First-principles data

At the ωB97M-V/SMD//B3LYP-D4 with 12 explicit outer waters level, the ionization of the monoanion [TaO(OH)₄(H₂O)]⁻ to the dianion [TaO(OH)₅]²⁻ and H⁺ in aqueous media (remark: this method missed its lab check; the method's mean absolute error on like measurements is 1.6 log units) shows an acidity constant pK_a at 25 °C of 8.9 and a standard reaction Gibbs energy at 25 °C of 50.8 kJ/mol.

At the ωB97M-V/SMD//B3LYP-D4 with 12 explicit outer waters plus a DLPNO-CCSD(T) correction found without them level, the aqueous equilibrium [WO2(OH)2(H2O)2] ⇌ [WO3(OH)]⁻ + 2 H2O + H⁺ (remark: the same calculation in ωB97M-V/SMD missed its lab check; the method's mean absolute error on like measurements is 1.9 log units) shows an acidity constant pK_a at 25 °C of 4.2.